formula  case  theory  remark  relative energy (wurtzite phase = 0) [meV per formula unit]
zinc blende AlN with Ca on 4.17% of the cation sites and Ti on 4.17% of the cation sites  stress-free, one quasi-random Al44Ca2Ti2N48 cell  r2SCAN+rVV10  not checked against measurements  69.0
layered hexagonal (held flat) GaN with Y on 25% of the cation sites  stress-free, one quasi-random Ga36Y12N48 cell  HSE06 on r2SCAN+rVV10 geometries  not checked against measurements  313.3
layered hexagonal ZnO doped with 58.3 cat% Mg, held flat  fully relaxed Mg₂₈Zn₂₀O₄₈ supercell, one special quasi-random structure  DFT (LDA)  not checked against measurements  -12.4
layered hexagonal GaN doped with 12.5 cat% Sc, held flat  fully relaxed Ga₄₂Sc₆N₄₈ supercell, one special quasi-random structure  DFT (r2SCAN)  not checked against measurements  381.7
layered hexagonal (held flat) Al0.75Sc0.25N with P on 8.33% of the anion sites  fully relaxed Al₃₆Sc₁₂P₄N₄₄ supercell, one special quasi-random structure  DFT (r2SCAN)  not checked against measurements  224.6
sphalerite-type Al₀.₇₅Sc₀.₂₅N with Y occupying 8.33% of the cation sublattice  fully relaxed Al₃₂Sc₁₂Y₄N₄₈ supercell, one special quasi-random structure  r2SCAN+rVV10  not checked against measurements  119.4
B1-phase ZnO with Sr occupying 16.7% of cation sites  fully relaxed Zn₄₀Sr₈O₄₈ supercell, one special quasi-random structure  r2SCAN+rVV10  this method missed its lab check  132.6
cubic zinc-blende AlN with 16.7% of the cations substituted by Mg and 16.7% by Hf  fully relaxed Al₃₂Mg₈Hf₈N₄₈ supercell, one special quasi-random structure  r2SCAN+rVV10  not checked against measurements  58.7
layered hexagonal AlN co-doped with 16.7 cat% Ca and 16.7 cat% Ti, held flat  fully relaxed Al₃₂Ca₈Ti₈N₄₈ supercell, one special quasi-random structure  HSE06 on r2SCAN+rVV10 geometries  not checked against measurements  172.6
layered hexagonal Al₀.₆₇Sc₀.₃₃N doped with 8.33 cat% Ga, held flat  fully relaxed Al₂₈Sc₁₆Ga₄N₄₈ supercell, one special quasi-random structure  r2SCAN+rVV10  not checked against measurements  94.4
rock salt GaN with Er on 33.3% of the cation sites  stress-free, one quasi-random Ga32Er16N48 cell  HSE06 on r2SCAN+rVV10 geometries  the same calculation in r2SCAN+rVV10 missed its lab check  472.7
zinc blende GaN with Gd on 16.7% of the cation sites  stress-free, one quasi-random Ga40Gd8N48 cell  r2SCAN+rVV10  not checked against measurements  45.0
Ge-substituted AlN in the rocksalt structure (cation-site occupancy: 6.25% Ge, 2.08% compensating vacancies)  fully relaxed Al₄₄Ge₃N₄₈ supercell, one special quasi-random structure  r2SCAN+rVV10  this method missed its lab check  312.1
layered hexagonal (held flat) Al0.67Sc0.33N with Be on 2.08% of the cation sites and O on 2.08% of the anion sites  stress-free, one quasi-random Al31Sc16BeN47O cell  r2SCAN+rVV10  not checked against measurements  82.1
Al₀.₇₅Sc₀.₂₅N:Ca (rock salt, 6.25 cation% Ca, 2.08% of N sites vacant for charge compensation)  fully relaxed Al₃₃Sc₁₂Ca₃N₄₇ supercell, one special quasi-random structure  r2SCAN+rVV10  this method missed its lab check  145.1
sphalerite-type AlN with Sc occupying 33.3% of the cation sublattice  fully relaxed Al₃₂Sc₁₆N₄₈ supercell, one special quasi-random structure  DFT (LDA)  not checked against measurements  116.2